First-principles data

GGA-PBEsol gives In2Ga4NSb5 (space group P3m1) an average DOS within approximately ±0.4 eV of the Fermi level of 0.212 states/eV per atom.
GGA-PBEsol gives cobalt (space group Fm-3m) a mass density of 9.441 g cm⁻³, an average nearest-neighbour interatomic distance of 2.447 angstrom, an a of 3.461 angstrom and a mean Co-site bond distance (CN = 12) of 2.447 angstrom. Experimentally, it has a density of 8.7 g/cm³ (α, fcc, high-temperature phase) and a = 3.544 Å (fcc, high-temperature phase).
GGA-PBEsol gives HfZr3N4 (space group P-6m2) (-2.25% biaxial strain in the (0001) plane, other dimensions held) an average nearest-neighbour interatomic distance of 2.232 angstrom, a d_min(Hf–first shell) of 2.220 angstrom and a longest Hf bond length in the first coordination shell of 2.220 angstrom.
HSE03 gives rutile MnF2 (space group P42/mnm) (remark: not the ground state) a calculated Eg of 3.43 eV. As measured, it has a band gap of 9.0 eV (rutile).
MACE-MPA-0 (machine-learned potential) predicts that CuPt-ordered InGaAs2 (remark: without LO-TO splitting) has a maximum zone-center phonon frequency (no LO-TO splitting) of 238 cm⁻¹.
GGA-PBEsol gives HfSiC2 (space group R3m) (+1% biaxial strain in the (0001) plane) a strain component in the direction normal to (0001) of -0.541 %.
PET-OMat-S (machine-learned potential) gives TiMoN2 (space group P-6m2) a ΔEf of -0.99 eV/atom.
SevenNet-0 (machine-learned potential) predicts that MgCd4Zn3O8 (space group Pm) (-1.2% uniaxial strain along [001]) has a strain energy of 0.492 meV per atom and a uniaxial stress (tension positive) of -0.893 GPa.